Calculations on VNO5 (P4/nmm) with HSE06+D3 yield a volume of 10.5 Å³ per atom.